Computed values

HSE06 hybrid DFT predicts that an adatom of Ti on free-standing puckered monolayer SnSe (remark: the same atoms are lower as another defect; such sites, shapes and spins missed their lab check) has a Ti height above the top atomic layer in charge state -2 of 0.07 Å and a Bader charge of the Ti atom in charge state -2 of 1.14 e.